Simulation summary

monoclinic HfO2 [P21/c], Ca on Hf's site next to N on O's site, in its lowest form at each charge by HSE (remark: the supercell may bias an open shell's anisotropy; not checked against measurements) → strain derivative of the defect formation energy, dE_f/dε, for biaxial tension in the (001) plane, q = +1, EF at the VBM -174 meV/%, strain derivative of the defect formation energy under uniaxial tension along [100], charge state +1, Fermi level at the VBM -76 meV/%
rutile germania, substitutional Tc on the Ge site, in its lowest form at each charge by r²SCAN (remark: the supercell may bias an open shell's anisotropy; not checked against measurements) → strain derivative of the defect formation energy, dE_f/dε, for biaxial tension in the (001) plane, q = +1, EF at the VBM -56 meV/%, strain derivative of the defect formation energy under uniaxial tension along [100], charge state +1, Fermi level at the VBM -15 meV/%
α-quartz silicon dioxide [#154], interstitial O next to substitutional Zr on the Si site, in its lowest form at each charge by r²SCAN (remark: the supercell may bias an open shell's anisotropy; not checked against measurements) → strain derivative of the defect formation energy, dE_f/dε, for biaxial tension in the (001) plane, q = -1, EF at the VBM -137 meV/%, minimum ∂E_form/∂ε over orientations, uniaxial tension along [100] with lateral relaxation, charge state -1, Fermi level at Ev -105 meV/%, max. dE_f/dε over orientations (uniaxial stress ∥ [100], tensile ε > 0, q = -1, EF = E_VBM) -5 meV/%
ordered Hf₀.₅Zr₀.₅O₂ [#7], substitutional N on the O site next to substitutional N on the O site, an ordered alloy, in its lowest form at each charge by r²SCAN (remark: the supercell may bias an open shell's anisotropy; not checked against measurements) → strain derivative of the defect formation energy, dE_f/dε, for biaxial tension in the (001) plane, q = +3, EF at the VBM -255 meV/%, strain derivative of the defect formation energy under uniaxial tension along [100], charge state +3, Fermi level at the VBM -138 meV/%
theta-Al2O3 [C2/m], Ga on Al's site next to a vacancy of O, in its lowest form at each charge by DD-r2SCAN (remark: the supercell may bias an open shell's anisotropy; not checked against measurements) → strain derivative of the defect formation energy, dE_f/dε, for biaxial tension in the (001) plane, q = -1, EF at the VBM 6 meV/%, strain derivative of the defect formation energy under uniaxial tension along [100], charge state -1, Fermi level at the VBM -25 meV/%
monoclinic gallium(III) oxide, substitutional Zr on the Ga site next to substitutional Be on the Ga site, in its lowest form at each charge by HSE (remark: the supercell may bias an open shell's anisotropy; not checked against measurements) → strain derivative of the defect formation energy, dE_f/dε, for biaxial tension in the (001) plane, q = +1, EF at the VBM -3 meV/%, strain derivative of the defect formation energy under uniaxial tension along [100], charge state +1, Fermi level at the VBM 1 meV/%
monoclinic zirconium dioxide [#14], substitutional Nb on the Zr site next to substitutional Ca on the Zr site, in its lowest form at each charge by r²SCAN (remark: the supercell may bias an open shell's anisotropy; not checked against measurements) → strain derivative of the defect formation energy, dE_f/dε, for biaxial tension in the (001) plane, q = -2, EF at the VBM -161 meV/%, strain derivative of the defect formation energy under uniaxial tension along [100], charge state -2, Fermi level at the VBM -111 meV/%
Cu2O [Pn-3m], N on O's site next to N on O's site, in its lowest form at each charge by DD-r2SCAN (remark: the spin is unsure; the supercell may bias an open shell's anisotropy; not checked against measurements) → biaxial strain coefficient of the defect formation energy ((001) plane, tensile positive), lowest value over all orientations, charge state 0 -15 meV/%, maximum dE_f/dε over defect orientations for biaxial tensile strain in the (001) plane, charge state 0 41 meV/%, strain derivative of the defect formation energy for uniaxial stress along [110] (tensile strain positive), charge state 0, minimum over defect orientations -8 meV/%, strain sensitivity of the defect formation energy under [110] uniaxial tensile stress, signed maximum over orientations (q = 0) 12 meV/%
zircon-type ZrSiO₄, H interstitial defect next to substitutional Al on the Si site, in its lowest form at each charge by HSE (remark: the supercell may bias an open shell's anisotropy; not checked against measurements) → strain derivative of the defect formation energy, dE_f/dε, for biaxial tension in the (001) plane, q = +1, EF at the VBM -68 meV/%, minimum ∂E_form/∂ε over orientations, uniaxial tension along [100] with lateral relaxation, charge state +1, Fermi level at Ev -34 meV/%, max. dE_f/dε over orientations (uniaxial stress ∥ [100], tensile ε > 0, q = +1, EF = E_VBM) -31 meV/%
rhombohedral LAO, substitutional Ca on the La site, in its lowest form at each charge by DD-r2SCAN (remark: rough, as the host's stress is far from linear; the supercell may bias an open shell's anisotropy; not checked against measurements) → slope of the defect formation energy versus biaxial strain in the (001) plane (tensile positive) for charge state 0 27 meV/%, strain derivative of the defect formation energy for uniaxial stress along [100] (tensile strain positive), charge state 0, minimum over defect orientations -20 meV/%, strain sensitivity of the defect formation energy under [100] uniaxial tensile stress, signed maximum over orientations (q = 0) 34 meV/%
MgO [Fm-3m], Li on Mg's site next to Ti on Mg's site, in its lowest form at each charge by DD-r2SCAN (remark: the supercell may bias an open shell's anisotropy; not checked against measurements) → biaxial strain coefficient of the defect formation energy ((001) plane, tensile positive), lowest value over all orientations, charge state 0 -38 meV/%, maximum dE_f/dε over defect orientations for biaxial tensile strain in the (001) plane, charge state 0 1 meV/%, strain derivative of the defect formation energy for uniaxial stress along [110] (tensile strain positive), charge state 0, minimum over defect orientations -18 meV/%, strain sensitivity of the defect formation energy under [110] uniaxial tensile stress, signed maximum over orientations (q = 0) 0 meV/%
cassiterite (stannic oxide), substitutional Zn on the Sn site next to substitutional F on the O site, in its lowest form at each charge by DD-r2SCAN (remark: the supercell may bias an open shell's anisotropy; not checked against measurements) → slope of the defect formation energy versus biaxial strain in the (001) plane (tensile positive) for charge state 0 -55 meV/%, formation energy change per unit tensile strain under [100] uniaxial stress, defect charge 0 -11 meV/%